Relaxed structures from a DFT study of C on Si's site near the interface of nitrided SiO2 on 4H-SiC(11-20)

They can include metastable forms and reference structures, such as a clean host or a free molecule. Learned potentials proposed many of the starting structures, and made any amorphous part.

A periodic cell (C69H4N12O60Si106, charge -2), relaxed in r2SCAN:
251
Lattice="10.6618 0 0 0 10.0772 0 0.2082 1.0451 27.3764" pbc="T T T"
Si 2.629 0.167 0.62
C 2.717 2.128 0.569
Si 0.94 2.88 0.657
Si 9.943 5.386 0.716
Si 6.195 7.81 0.736
C 6.301 9.683 0.712
Si 8.011 0.394 0.756
Si 6.263 2.848 0.801
Si 4.584 5.283 0.794
Si 0.926 7.839 0.801
N 7.851 2.147 0.918
N 0.87 4.643 0.859
N 6.21 4.602 0.901
N 4.616 7.036 0.904
N 10.001 7.134 0.934
N 0.998 9.604 0.854
C 0.036 2.125 2.14
C 8.928 4.663 2.14
C 3.615 9.655 2.131
Si 0.071 0.234 2.191
Si 5.374 0.256 2.219
Si 3.579 2.743 2.221
Si 8.907 2.774 2.2
C 3.577 4.638 2.225
Si 1.812 5.272 2.224
Si 7.157 5.279 2.219
C 1.867 7.152 2.231
C 7.2 7.164 2.163
Si 3.64 7.748 2.225
Si 8.973 7.793 2.235
C 8.96 9.696 2.174
C 5.343 2.141 2.252
Si 2.714 0.215 3.728
C 2.689 2.115 3.731
Si 0.915 2.754 3.742
C 0.933 9.685 3.742
C 6.287 9.683 3.732
Si 8.067 0.241 3.766
C 8.063 2.149 3.766
Si 6.269 2.762 3.782
C 0.93 4.644 3.757
C 6.28 4.655 3.765
Si 4.489 5.273 3.78
Si 9.816 5.282 3.765
C 4.509 7.172 3.767
C 9.818 7.179 3.809
Si 0.945 7.79 3.791
Si 6.293 7.791 3.761
Si 0.065 0.238 5.3
Si 5.398 0.22 5.288
C 0.05 2.134 5.28
C 5.38 2.116 5.29
Si 3.603 2.75 5.287
Si 8.94 2.756 5.321
C 3.596 4.636 5.292
C 8.939 4.657 5.301
Si 1.818 5.287 5.306
Si 7.161 5.28 5.312
C 1.821 7.176 5.301
C 7.162 7.169 5.287
Si 3.591 7.79 5.297
C 3.616 9.682 5.259
C 8.949 9.68 5.289
Si 8.934 7.797 5.388
C 2.721 2.138 6.821
C 8.059 2.087 6.846
Si 6.282 2.736 6.83
Si 0.937 2.762 6.833
C 6.273 4.611 6.815
C 0.927 4.658 6.83
Si 4.507 5.278 6.829
C 4.471 7.168 6.798
C 0.979 9.708 6.805
C 6.275 9.661 6.81
Si 2.732 10.32 6.814
Si 9.806 5.337 6.876
Si 0.922 7.833 6.895
Si 6.269 7.759 6.857
Si 8.071 10.24 6.862
C 9.813 7.256 6.975
C 6.976 7.087 8.34
Si 5.399 10.296 8.346
C 0.063 2.112 8.356
C 5.384 2.115 8.352
Si 8.953 2.744 8.364
Si 3.618 2.757 8.362
C 3.616 4.638 8.359
C 8.914 4.629 8.353
Si 1.843 5.284 8.356
Si 7.134 5.315 8.354
C 1.875 7.16 8.351
Si 3.626 7.782 8.361
C 9.693 8.066 8.352
C 9.019 9.526 8.353
C 3.618 9.682 8.355
Si 0.077 10.24 8.367
C 9.823 7.253 9.726
Si 9.801 5.33 9.831
Si 0.934 7.826 9.818
Si 6.282 7.759 9.83
Si 8.075 10.239 9.846
C 2.718 2.139 9.906
C 8.056 2.085 9.883
Si 6.28 2.737 9.879
Si 0.93 2.758 9.882
C 6.274 4.612 9.9
C 0.925 4.655 9.882
Si 4.511 5.281 9.887
C 4.484 7.172 9.926
C 0.98 9.702 9.936
C 6.28 9.662 9.874
Si 2.735 10.318 9.903
Si 8.952 7.795 11.31
C 5.384 2.128 11.416
C 10.707 2.127 11.43
Si 8.925 2.738 11.42
Si 3.599 2.762 11.437
C 8.927 4.643 11.408
C 3.615 4.651 11.426
Si 1.829 5.279 11.399
Si 7.151 5.281 11.405
C 1.837 7.178 11.392
C 7.167 7.173 11.394
Si 3.608 7.791 11.433
C 8.946 9.68 11.42
Si 5.407 10.302 11.391
C 3.617 9.691 11.453
Si 10.725 10.305 11.45
Si 9.843 5.278 12.907
C 9.88 7.162 12.879
Si 0.989 7.78 12.927
Si 6.32 7.787 12.939
C 6.299 9.682 12.943
C 2.665 2.137 13.029
C 8.022 2.12 13.016
Si 0.891 2.719 12.986
Si 6.252 2.763 12.956
C 0.929 4.621 12.958
C 6.264 4.652 13.003
Si 4.479 5.285 12.974
C 4.55 7.166 13.011
Si 2.706 10.329 12.983
Si 8.074 10.288 12.969
C 0.951 9.67 13.069
N 2 7.101 14.226
N 10.577 2 14.315
N 5.227 2.137 14.251
N 3.491 4.62 14.306
N 7.323 7.132 14.258
N 9.01 9.571 14.324
Si 5.348 10.448 14.344
Si 3.642 2.867 14.442
Si 1.878 5.365 14.38
Si 7.242 5.376 14.43
Si 8.941 7.807 14.363
Si 8.991 2.759 14.501
C 8.998 4.663 14.517
Si 3.579 7.814 14.454
C 3.651 9.68 14.471
Si 10.595 10.322 14.532
H 3.141 10.039 15.374
O 6.335 10.117 15.581
O 0.922 5.14 15.716
O 9.664 7.11 15.684
H 8.411 2.276 15.779
O 6.474 4.936 15.798
Si 9.983 5.5 15.865
O 4.153 7.321 15.909
O 3.146 2.517 15.988
O 0.427 9.905 16.079
O 4.154 4.684 17.125
Si 5.739 5.052 17.203
Si 6.382 10.011 17.152
Si 3.333 3.321 17.389
O 9.542 5.091 17.385
Si 4.626 7.592 17.416
O 5.13 9.114 17.636
O 7.762 9.334 17.593
Si 0.521 9.975 17.699
O 6.407 1.399 17.793
O 5.829 6.563 17.763
O 0.388 1.443 18.139
O 1.903 3.58 18.078
O 6.402 4 18.237
O 1.942 9.434 18.268
O 4.212 2.507 18.501
O 3.426 7.336 18.477
O 10.072 9.155 18.576
Si 5.82 2.57 18.702
Si 0.94 2.672 19.005
Si 9.872 5.042 18.957
Si 8.517 9.292 19.007
O 0.436 6.055 19.313
Si 2.738 8.513 19.337
O 10.315 3.556 19.423
O 7.881 8.04 19.809
O 8.62 5.508 19.892
O 8.257 10.6 19.946
O 3.927 9.33 20.066
O 6.295 2.348 20.22
O 1.794 2.181 20.288
O 1.785 7.913 20.508
Si 0.657 6.792 20.741
Si 8.43 6.871 20.766
Si 7.195 1.222 20.957
O 9.897 7.409 21.232
Si 4.548 9.793 21.477
O 6.133 10.166 21.455
O 3.732 1.053 21.846
Si 2.335 1.847 21.758
O 1.027 5.716 21.902
O 7.465 6.627 22.03
O 8.044 1.978 22.118
O 1.166 0.979 22.479
O 4.302 8.596 22.535
O 2.637 3.176 22.638
O 9.679 4.121 22.652
O 6.999 4.23 22.946
Si 8.32 3.284 23.047
Si 10.837 5.165 23.173
Si 6.839 5.809 23.299
O 5.301 6.319 23.549
Si 4.931 7.895 23.849
O 10.168 6.375 23.978
O 6.384 8.542 24.063
Si 1.013 10.849 24.08
Si 2.313 3.401 24.212
O 1.203 4.559 24.25
O 10.122 10.733 24.436
O 1.901 9.593 24.527
O 8.577 2.793 24.573
O 7.689 5.996 24.672
O 1.634 2.069 24.823
O 8.877 8.272 25.044
O 7.551 10.533 25.005
O 3.602 3.748 25.097
Si 9.095 6.673 25.136
O 3.986 8.225 25.128
Si 8.884 1.339 25.211
Si 7.421 8.945 25.213
Si 2.833 9.176 25.789
Si 4.041 3.991 26.642
O 9.537 6.141 26.591
O 6.898 8.404 26.628
O 3.383 10.495 26.613
O 9.158 1.313 26.789
O 5.595 3.473 26.834
H 0.414 3.618 26.789
O 4.113 5.621 26.847
O 1.861 8.372 26.797
H 5.968 11.077 27.201

A periodic cell (C69H4N12O60Si106, charge -2), relaxed in r2SCAN:
251
Lattice="10.6618 0 0 0 10.0772 0 0.2082 1.0451 27.3764" pbc="T T T"
Si 2.611 0.181 0.614
C 2.699 2.143 0.565
Si 7.992 0.414 0.736
Si 0.922 2.895 0.653
Si 9.927 5.402 0.703
Si 6.169 7.83 0.72
C 6.277 9.704 0.696
Si 6.245 2.867 0.791
Si 4.562 5.3 0.79
Si 0.908 7.852 0.79
N 0.98 9.617 0.848
N 7.833 2.167 0.902
N 6.188 4.621 0.893
N 0.853 4.658 0.857
N 4.592 7.053 0.901
N 9.979 7.152 0.895
C 0.018 2.141 2.137
C 8.909 4.684 2.129
C 7.175 7.186 2.144
C 3.595 9.671 2.127
C 8.937 9.716 2.149
Si 0.05 0.25 2.184
Si 5.351 0.276 2.205
C 5.324 2.159 2.242
Si 3.56 2.758 2.217
Si 8.888 2.795 2.187
C 3.557 4.654 2.223
Si 1.792 5.287 2.222
Si 7.139 5.299 2.207
C 1.843 7.167 2.231
Si 3.613 7.764 2.221
Si 8.954 7.811 2.204
Si 2.693 0.228 3.723
Si 8.049 0.271 3.736
C 2.672 2.13 3.73
C 8.042 2.175 3.748
Si 0.896 2.768 3.739
Si 6.264 7.812 3.736
C 0.917 9.699 3.74
C 6.26 9.709 3.721
Si 6.25 2.784 3.77
C 0.911 4.659 3.756
C 6.26 4.671 3.755
Si 4.471 5.289 3.776
Si 9.797 5.314 3.754
C 4.477 7.189 3.768
C 9.79 7.208 3.764
Si 0.911 7.804 3.782
C 7.137 7.18 5.237
C 8.933 9.726 5.24
Si 10.698 0.249 5.291
Si 5.365 0.258 5.277
C 10.697 2.146 5.28
C 5.362 2.155 5.287
Si 3.582 2.766 5.288
Si 8.92 2.779 5.309
C 3.585 4.654 5.297
C 8.927 4.676 5.292
Si 1.799 5.285 5.309
Si 7.149 5.302 5.292
C 1.781 7.179 5.318
Si 3.582 7.803 5.316
C 3.586 9.695 5.262
Si 8.881 7.853 5.362
C 2.702 2.139 6.826
C 8.036 2.127 6.821
Si 0.916 2.758 6.834
Si 6.278 2.775 6.829
C 0.916 4.66 6.837
C 6.281 4.672 6.835
Si 4.503 5.297 6.833
C 4.508 7.186 6.819
Si 6.33 7.839 6.799
C 0.934 9.683 6.829
C 6.238 9.715 6.791
Si 2.704 10.315 6.828
Si 8.039 10.254 6.807
Si 9.794 5.344 6.875
C 9.713 7.26 6.915
Si 0.876 7.799 6.888
C 8.571 8.074 7.699
C 7.313 7.26 8.274
C 8.911 9.533 8.29
Si 5.389 10.319 8.341
C 5.384 2.138 8.354
C 10.695 2.084 8.361
Si 8.935 2.747 8.358
Si 3.61 2.759 8.367
C 3.616 4.646 8.36
C 8.956 4.632 8.381
Si 1.833 5.277 8.369
Si 7.231 5.34 8.352
C 1.854 7.168 8.37
Si 3.628 7.791 8.36
C 3.613 9.684 8.357
Si 10.678 10.238 8.379
Si 6.387 7.793 9.843
C 2.726 2.112 9.91
C 8.066 2.083 9.892
Si 0.94 2.724 9.893
Si 6.298 2.754 9.874
C 0.965 4.599 9.89
C 6.308 4.655 9.881
Si 4.533 5.275 9.884
Si 9.861 5.304 9.922
C 4.581 7.169 9.878
Si 0.947 7.748 9.919
C 0.964 9.655 9.926
C 6.298 9.676 9.868
Si 8.094 10.236 9.861
Si 2.729 10.292 9.904
C 9.969 7.075 10.062
C 5.41 2.137 11.414
C 10.723 2.1 11.441
Si 8.938 2.715 11.445
Si 3.618 2.751 11.438
C 3.65 4.642 11.428
Si 1.857 5.258 11.409
Si 7.188 5.274 11.423
C 1.932 7.16 11.429
C 7.222 7.167 11.416
Si 3.693 7.782 11.435
Si 9.033 7.751 11.407
C 3.646 9.681 11.449
C 8.964 9.657 11.444
Si 5.431 10.307 11.396
C 8.939 4.597 11.452
Si 10.733 10.277 11.461
Si 9.867 5.271 12.942
C 6.32 9.674 12.947
C 2.689 2.124 13.03
C 8.041 2.096 13.04
Si 0.912 2.704 12.993
Si 6.28 2.754 12.967
C 0.956 4.607 12.97
C 6.293 4.642 13.014
Si 4.512 5.273 12.983
C 4.603 7.153 13.02
C 9.923 7.153 13.016
Si 1.032 7.76 12.965
Si 6.364 7.777 12.96
Si 2.731 10.314 12.987
Si 8.1 10.269 12.994
C 0.979 9.654 13.077
N 10.603 1.988 14.325
N 5.248 2.126 14.254
N 3.519 4.608 14.311
N 2.05 7.088 14.255
N 7.352 7.123 14.287
Si 5.37 10.438 14.348
Si 3.665 2.856 14.444
Si 1.904 5.354 14.397
Si 7.269 5.365 14.45
N 9.031 9.565 14.364
Si 9.014 2.742 14.522
C 9.02 4.645 14.548
Si 3.625 7.801 14.463
Si 8.971 7.796 14.455
C 3.677 9.668 14.473
Si 10.62 10.311 14.543
H 3.164 10.023 15.376
O 6.353 10.101 15.585
O 0.94 5.141 15.729
H 8.443 2.248 15.798
O 6.486 4.922 15.809
O 9.635 7.088 15.807
Si 9.996 5.479 15.905
O 4.21 7.322 15.917
O 3.162 2.51 15.989
O 0.458 9.892 16.087
O 4.168 4.677 17.136
Si 5.755 5.043 17.216
Si 6.414 10.007 17.155
Si 3.349 3.31 17.392
O 9.572 5.011 17.413
Si 4.662 7.59 17.431
O 7.8 9.337 17.587
O 5.171 9.108 17.659
Si 0.542 9.968 17.706
O 6.439 1.399 17.786
O 5.854 6.55 17.785
O 0.398 1.436 18.144
O 1.921 3.566 18.086
O 6.416 3.992 18.252
O 1.966 9.435 18.27
O 4.231 2.488 18.495
O 3.452 7.339 18.482
O 10.099 9.145 18.589
Si 5.837 2.557 18.702
Si 0.966 2.654 19.017
Si 9.895 5.01 18.984
Si 8.541 9.277 19.008
O 0.448 6.044 19.319
Si 2.757 8.513 19.34
O 10.355 3.537 19.476
O 7.897 8.017 19.79
O 8.638 5.483 19.909
O 8.271 10.577 19.955
O 3.935 9.341 20.074
O 6.302 2.323 20.221
O 1.838 2.145 20.281
O 1.797 7.91 20.505
Si 0.667 6.791 20.74
Si 8.44 6.858 20.763
Si 7.207 1.204 20.96
O 9.905 7.405 21.229
Si 4.56 9.787 21.488
O 6.146 10.151 21.468
Si 2.352 1.835 21.764
O 3.752 1.047 21.878
O 1.037 5.721 21.907
O 7.465 6.627 22.023
O 8.056 1.974 22.112
O 1.173 0.972 22.477
O 4.298 8.582 22.533
O 2.634 3.174 22.636
O 9.676 4.132 22.642
O 6.995 4.228 22.93
Si 8.321 3.288 23.033
Si 10.834 5.171 23.169
Si 6.836 5.806 23.289
O 5.298 6.313 23.548
Si 4.928 7.889 23.848
O 10.167 6.383 23.973
O 6.382 8.538 24.051
Si 1.01 10.847 24.077
Si 2.304 3.401 24.208
O 1.192 4.556 24.249
O 10.118 10.733 24.428
O 1.896 9.592 24.528
O 8.576 2.8 24.56
O 7.686 5.991 24.661
O 1.629 2.068 24.82
O 8.867 8.272 25.044
O 7.545 10.536 24.986
O 3.589 3.757 25.094
Si 9.088 6.674 25.128
O 3.987 8.231 25.13
Si 8.877 1.344 25.195
Si 7.412 8.95 25.202
Si 2.832 9.181 25.789
Si 4.022 4.005 26.638
O 9.525 6.136 26.581
O 6.872 8.42 26.615
O 3.372 10.507 26.611
O 9.142 1.327 26.773
O 5.577 3.49 26.827
H 0.396 3.633 26.785
O 4.09 5.635 26.845
O 1.863 8.379 26.8
H 5.945 11.099 27.184

A periodic cell (C69H4N12O60Si106, charge -1, net moment 1 μB), relaxed in r2SCAN:
251
Lattice="10.6618 0 0 0 10.0772 0 0.2082 1.0451 27.3764" pbc="T T T"
Si 2.631 0.169 0.613
C 2.719 2.13 0.568
Si 0.943 2.882 0.65
Si 8.014 0.398 0.748
Si 9.944 5.388 0.708
Si 6.197 7.813 0.73
C 6.303 9.686 0.712
Si 6.265 2.851 0.796
Si 4.586 5.285 0.789
Si 0.928 7.842 0.794
N 7.852 2.149 0.921
N 0.87 4.645 0.861
N 6.211 4.605 0.903
N 4.62 7.038 0.909
N 10.004 7.136 0.938
N 1 9.606 0.858
C 0.037 2.127 2.14
C 8.929 4.667 2.142
C 3.617 9.658 2.132
Si 0.072 0.238 2.187
Si 5.375 0.26 2.214
Si 3.58 2.744 2.214
Si 8.908 2.777 2.196
C 3.578 4.641 2.224
Si 1.814 5.273 2.218
Si 7.159 5.282 2.215
C 1.869 7.154 2.232
C 7.2 7.168 2.166
Si 3.643 7.751 2.22
Si 8.972 7.797 2.228
C 8.96 9.699 2.174
C 5.345 2.144 2.252
Si 2.718 0.218 3.722
C 2.691 2.117 3.731
Si 0.916 2.753 3.734
C 0.936 9.687 3.746
C 6.287 9.687 3.734
Si 8.068 0.247 3.757
C 8.064 2.154 3.767
Si 6.268 2.765 3.778
C 0.93 4.644 3.756
C 6.28 4.658 3.766
Si 4.49 5.274 3.774
Si 9.817 5.283 3.758
C 4.51 7.174 3.77
C 9.821 7.182 3.81
Si 0.945 7.794 3.776
Si 6.296 7.794 3.756
Si 0.064 0.239 5.296
Si 5.399 0.226 5.285
C 0.051 2.135 5.281
C 5.379 2.121 5.291
Si 3.601 2.751 5.282
Si 8.94 2.758 5.318
C 3.596 4.638 5.292
C 8.94 4.663 5.304
Si 1.818 5.277 5.297
Si 7.159 5.282 5.309
C 1.822 7.171 5.294
C 7.165 7.172 5.29
Si 3.603 7.794 5.295
C 3.615 9.685 5.263
C 8.949 9.685 5.286
Si 8.933 7.806 5.374
C 2.715 2.14 6.822
C 8.058 2.09 6.848
Si 6.277 2.74 6.829
Si 0.936 2.768 6.824
C 6.271 4.618 6.818
C 0.926 4.663 6.832
Si 4.503 5.277 6.827
C 4.475 7.169 6.806
Si 0.953 7.815 6.847
C 0.969 9.697 6.823
C 6.279 9.666 6.815
Si 8.072 10.247 6.85
Si 2.733 10.322 6.816
Si 9.806 5.33 6.874
Si 6.272 7.766 6.852
C 9.807 7.273 7
C 7.019 7.107 8.341
Si 5.398 10.304 8.347
C 5.379 2.121 8.353
C 10.714 2.126 8.356
Si 3.612 2.761 8.362
Si 8.938 2.752 8.365
C 3.61 4.645 8.36
C 8.912 4.635 8.354
Si 1.838 5.287 8.357
Si 7.133 5.313 8.356
C 1.858 7.177 8.351
Si 3.626 7.79 8.362
C 9.37 7.952 8.353
C 9.027 9.501 8.354
C 3.618 9.686 8.356
Si 0.08 10.3 8.368
C 9.813 7.27 9.704
Si 9.801 5.324 9.835
Si 6.284 7.767 9.836
C 2.712 2.141 9.907
C 8.054 2.088 9.884
Si 6.274 2.741 9.881
Si 0.93 2.763 9.892
C 6.272 4.62 9.899
C 0.924 4.66 9.883
Si 4.507 5.281 9.89
C 4.487 7.174 9.919
Si 0.961 7.811 9.861
C 0.971 9.694 9.921
C 6.283 9.667 9.871
Si 8.075 10.246 9.86
Si 2.736 10.32 9.902
Si 8.95 7.804 11.325
C 5.383 2.133 11.415
C 10.708 2.128 11.43
Si 8.925 2.741 11.426
Si 3.597 2.763 11.444
C 8.927 4.649 11.408
C 3.614 4.653 11.427
Si 1.829 5.27 11.409
Si 7.149 5.282 11.411
C 1.836 7.174 11.401
C 7.17 7.176 11.392
Si 3.618 7.795 11.437
C 8.947 9.686 11.425
Si 5.408 10.309 11.395
C 3.616 9.693 11.451
Si 10.724 10.306 11.457
Si 9.842 5.28 12.916
C 9.881 7.165 12.88
Si 0.988 7.784 12.943
Si 6.321 7.79 12.944
C 6.299 9.686 12.942
C 2.666 2.14 13.031
C 8.022 2.126 13.017
Si 0.892 2.719 12.995
Si 6.251 2.766 12.961
C 0.929 4.622 12.96
C 6.264 4.656 13.003
Si 4.48 5.286 12.98
C 4.55 7.168 13.008
Si 2.709 10.332 12.991
Si 8.073 10.294 12.98
C 0.953 9.673 13.068
N 5.228 2.138 14.25
N 2.004 7.102 14.224
N 10.576 2.001 14.315
N 3.492 4.622 14.305
N 7.324 7.134 14.255
N 9.012 9.573 14.324
Si 1.88 5.366 14.388
Si 7.241 5.377 14.438
Si 8.938 7.811 14.372
Si 5.351 10.45 14.353
Si 8.991 2.764 14.509
Si 3.644 2.869 14.453
C 8.999 4.667 14.518
Si 3.583 7.816 14.461
C 3.653 9.682 14.472
Si 10.598 10.324 14.543
H 3.144 10.04 15.377
O 6.344 10.115 15.579
O 0.921 5.143 15.715
O 9.668 7.113 15.681
H 8.408 2.276 15.78
O 6.471 4.934 15.797
Si 9.983 5.503 15.876
O 4.162 7.315 15.903
O 3.147 2.517 15.99
O 0.433 9.9 16.076
O 4.156 4.681 17.121
Si 5.74 5.048 17.21
Si 6.386 10.01 17.155
Si 3.334 3.319 17.399
O 9.537 5.092 17.386
Si 4.628 7.589 17.418
O 5.128 9.113 17.623
O 7.764 9.331 17.592
Si 0.526 9.971 17.704
O 6.406 1.401 17.784
O 5.833 6.562 17.76
O 0.391 1.441 18.128
O 1.902 3.578 18.077
O 6.406 3.997 18.237
O 1.948 9.43 18.266
O 4.215 2.506 18.505
O 3.423 7.33 18.466
O 10.074 9.15 18.57
Si 5.824 2.566 18.707
Si 0.938 2.668 19.004
Si 9.868 5.037 18.963
Si 8.52 9.287 19.009
O 0.434 6.048 19.312
Si 2.741 8.505 19.336
O 10.309 3.548 19.416
O 7.883 8.033 19.807
O 8.615 5.502 19.893
O 8.261 10.596 19.944
O 3.938 9.312 20.063
O 6.301 2.34 20.221
O 1.792 2.175 20.284
O 1.786 7.907 20.504
Si 0.657 6.786 20.74
Si 8.43 6.867 20.768
Si 7.2 1.214 20.96
O 9.898 7.402 21.232
Si 4.553 9.784 21.474
O 6.137 10.157 21.454
O 3.734 1.045 21.832
Si 2.338 1.84 21.752
O 1.03 5.71 21.9
O 7.465 6.624 22.033
O 8.048 1.969 22.121
O 1.17 0.973 22.477
O 4.302 8.593 22.539
O 2.644 3.168 22.632
O 9.681 4.116 22.649
O 7.001 4.224 22.945
Si 8.323 3.28 23.044
Si 0.178 5.158 23.169
Si 6.84 5.803 23.299
O 5.302 6.314 23.554
Si 4.934 7.89 23.848
O 10.174 6.367 23.98
O 6.387 8.539 24.066
Si 1.018 10.845 24.076
Si 2.317 3.395 24.203
O 1.206 4.55 24.248
O 10.128 10.727 24.44
O 1.903 9.587 24.528
O 8.581 2.791 24.573
O 7.69 5.99 24.673
O 1.643 2.062 24.822
O 8.882 8.266 25.046
O 7.556 10.529 25.015
O 3.604 3.745 25.094
Si 9.097 6.667 25.13
O 3.993 8.221 25.135
Si 8.89 1.337 25.207
Si 7.426 8.941 25.21
Si 2.838 9.172 25.783
Si 4.043 3.992 26.633
O 9.536 6.139 26.592
O 6.905 8.401 26.631
O 3.385 10.491 26.617
O 9.165 1.317 26.789
O 5.597 3.474 26.836
H 0.411 3.619 26.787
O 4.114 5.621 26.848
O 1.868 8.371 26.8
H 5.972 11.079 27.198
